{"compound": "B2 MnZn", "system": "lattice parameters set to MnAl values", "method": "DFT (PBEsol)", "remark": "without LO-TO splitting", "highest Γ-point phonon frequency [cm⁻¹]": 264}
{"compound": "LaZnSbN", "space_group": "R3m", "method": "HSEsol+SOC", "computed band gap [eV]": 0.0}
{"compound": "AgSn2", "space_group": "Fm-3m", "method": "DFT (LDA)", "remark": "doubtful", "density of electronic states g(E) within roughly 0.2 eV on either side of the Fermi level [states/eV per atom]": 0.511, "average Fermi velocity [10⁵ m/s]": 10.52}
{"compound": "Ba2Rh2Ga", "space_group": "R-3m", "method": "MVS", "density of electronic states g(E) within roughly 0.2 eV on either side of the Fermi level [states/eV per atom]": 0.496}
{"compound": "GaBP2", "space_group": "P-4m2", "system": "P = 8 GPa", "method": "hybrid DFT (HSE06)", "computed smallest direct gap [eV]": 1.306}
{"compound": "VCrNi8", "space_group": "P4/m", "system": "+2.4% biaxial strain in the (001) plane", "method": "DFT (r2SCAN)", "volume [Å³/atom]": 11}
{"compound": "Mg4Zn4S7Se", "space_group": "P3m1", "method": "DFT (PBEsol)", "minimum optical phonon frequency ω_min at the Γ point (imaginary modes negative) [cm⁻¹]": 24.56, "average electronic part of the relative permittivity": 5.176, "static refractive index n(0) averaged over directions": 2.275, "signed birefringence (nε − nω)": -0.027}
{"compound": "Al4P2AsSb", "space_group": "Pmm2", "method": "GFN1-xTB (tight binding)", "remark": "without LO-TO splitting", "highest Γ-point phonon frequency [cm⁻¹]": 409}
{"compound": "Na2ZnO2", "space_group": "Ibam", "method": "DFT (r2SCAN)", "volume [Å³/atom]": 13}
{"compound": "ZrPtS4", "space_group": "Cm", "method": "rVV10", "remark": "without LO-TO splitting", "highest Γ-point phonon frequency [cm⁻¹]": 339}
{"compound": "BaZrS3", "space_group": "Cmmm", "method": "hybrid DFT (HSE06)", "formation energy [eV/atom]": -2.0}
{"compound": "HfNb2Al", "space_group": "P4/mmm", "method": "PET-OMAD-S (machine-learned potential)", "Hill-averaged shear modulus GH [GPa]": 51.45, "Hill Young's modulus EH [GPa]": 135.7, "C11 [GPa]": 168.5, "C12 [GPa]": 128.4, "C13 [GPa]": 75.99, "C33 [GPa]": 221.6}
{"compound": "Sc2InAl3N6", "space_group": "P-3m1", "system": "+1.6% biaxial strain in the (0001) plane, other dimensions held", "method": "GAM", "strain energy [meV atom⁻¹]": 7.498, "mean biaxial stress (tension positive) [GPa]": 7.676}
{"compound": "BaCaPd", "space_group": "P2_1/m", "system": "lattice parameters set to BaCaNi values", "method": "PET-OMat-S (machine-learned potential)", "minimum optical phonon frequency ω_min at the Γ point (imaginary modes negative) [cm⁻¹]": 63.35}
{"compound": "HfWRuC", "space_group": "P-6m2", "method": "WC", "volume [Å³/atom]": 14}
{"compound": "Ge5SSeTe3", "space_group": "Cm", "system": "-1% biaxial strain in the (001) plane", "method": "PET-OMAD-S (machine-learned potential)", "strain energy [meV atom⁻¹]": 0.933, "mean biaxial stress (tension positive) [GPa]": -0.614}